First-principles data

* CsF6I (11-20) surface (R-3, no. 148), film 16.2 angstroms in thickness: AM05 E_vac − E_CBM 3.35 eV
* Co3Cr (P4/mmm, no. 123), neutral Co monovacancy (V_Co) (next to 8 Co and 4 Cr), Co-rich environment, 32 atoms per supercell: r²SCAN+rVV10 formation enthalpy 2.05 eV
* Ba3NiO4 (R-3c, no. 167), Na at the Ba position (Na_Ba), 1 out of 12: N12 M_tot per cell 8.998 μ_B, highest spin magnetic moment among all atomic sites 1.335 μ_B
* C7Nb2Ta2V3 (R-3m, no. 166): PET-OMat-S (machine-learned potential) polycrystalline shear modulus in the Voigt-Reuss-Hill approximation 178.9 GPa, aggregate Young's modulus Y (VRH) 444.3 GPa, c11 518.0 GPa, c12 166.9 GPa, c13 181.9 GPa, c33 485.8 GPa
* CuPd2Sc3 (10-10) surface (P-3m1, no. 164), film 8.0 angstroms in thickness: HSE06 hybrid DFT calculated energy band gap 0.00 eV
* Ca2RhIn8 (P4/mmm), neutral Rh-on-In antisite (site 3 of 3), 33-atom cell: r2SCAN meta-GGA average nearest-neighbor outward relaxation at the defect site -0.117 Å, largest displacement magnitude among host-lattice atoms 0.565 Å
* CsCl-type RuTi, Fe at the Ru position (Fe_Ru), 1 out of 16: r²SCAN+rVV10 electronic DOS in a window of about ±0.4 eV centered on the Fermi energy 0.252 states/eV per atom
* CrPd14Te (P4/mmm, no. 123), neutral Pd monovacancy (V_Pd) (site 3 of 5), pure-element reservoirs, 32-atom supercell: GGA-PBEsol formation enthalpy 1.72 eV
* Al4Co2CuNi (P4mm, no. 99), Mn at the Ni position (Mn_Ni), 1 out of 4: r2SCAN meta-GGA (remark: doubtful) electronic DOS in a window of about ±0.4 eV centered on the Fermi energy 0.311 states/eV per atom, spin polarization near EF 12.39 %, M_tot per cell 2.259 μ_B, highest spin magnetic moment among all atomic sites 0.813 μ_B
* IrNaS2 (11-20) surface (P-3m1, no. 164), film 7.3 angstroms in thickness: GGA-PBEsol surface energy γ 1.21 J/m^2
* Nb4RhTa3 (110) surface (P4/mmm, no. 123), film 11.5 angstroms in thickness: r2SCAN meta-GGA average nearest-neighbor distance 2.745 Å, z_max − z_min of the slab's atomic positions 9.277 Å, shortest nearest-neighbor distance 2.595 Å
* Cr4MgS8 (R-3m, no. 166), Fe at the Cr position (Fe_Cr) (site 2 of 2), 1 out of 8: WC electronic DOS in a window of about ±0.4 eV centered on the Fermi energy 0.560 states/eV per atom, spin polarization near EF 45.71 %, M_tot per cell 20.16 μ_B, highest spin magnetic moment among all atomic sites 2.706 μ_B